Na2AgSb (space group Cmcm, no. 63), Ge incorporated on the Sb sublattice, 25% Ge doping | HSEsol | calculated widest gap near the Fermi level 0.605 eV | calculated gap between filled and empty levels 0.000 eV